Simulation summary

r2SCAN+rVV10 gives BaSr3Te4 (space group Pm-3m) a volume of 38.7 Å³ per atom. DFT (r2SCAN) gives AgGdInY (space group F-43m) a volume of 25.8 Å³ per atom.